Computed values

1. TiZrN2 (No. 123), neutral oxygen interstitial defect, 32-site supercell: r²SCAN largest host-atom relaxation distance 0.563 Å
2. Si2Ge3C3 (No. 160): revPBE mixing energy relative to Si5C3 and Ge5C3 in the P-43m structure 36.30 meV atom⁻¹
3. Al2CS(11-20) (No. 160), t_film = 5.1 Å: PBE (remark: doubtful: it includes the strain energy of another functional's geometry) surface energy 0.9 J/m^2
4. SnGeSTe(010) (No. 8), t_film = 8.4 Å: HSE06@PBE CBM depth below vacuum 3.7 eV
5. BiInSe3, atomically thin sheet: PBEsol (remark: doubtful) E_vac − E_VBM 5.7 eV
6. bcc Mo(110), t_film = 11.2 Å: PET-OMAD-S (machine-learned potential) surface energy 3.0 J/m^2 [expt.: Mo (bcc, Im-3m): mean surface energy 2.2 J/m²]
7. IrSbS(100) (No. 31), t_film = 9.6 Å: SCAN (remark: doubtful: it includes the strain energy of another functional's geometry) surface energy 1.6 J/m^2
8. TiMoTe4 (No. 12), atomically thin sheet, 1-layer: rev-vdW-DF2 energy of cleavage 0.4 J/m^2
9. NiFe(100) (No. 59), t_film = 7.5 Å: PBEsol magnetic moment per atom 1.7 μB per atom
10. GeSiO4(100) (No. 65), t_film = 9.1 Å: rigid-ion Morse (force field) surface energy 2.1 J/m^2
11. TiOCl (No. 59), atomically thin sheet, 1-layer: r²SCAN+D3(BJ) (remark: doubtful) work function Φ 5.1 eV
12. TiAg (No. 129): r²SCAN mean density of states in a window of roughly ±0.4 eV centred on E_F 0.448 states/eV per atom